Task: estimate the r2SCAN meta-GGA result for Hf₂Ru (space group I4/mmm).
Answer: density of states within about 0.2 eV of the Fermi level 0.941 states/eV per atom and mean Fermi velocity 3.509 10⁵ m/s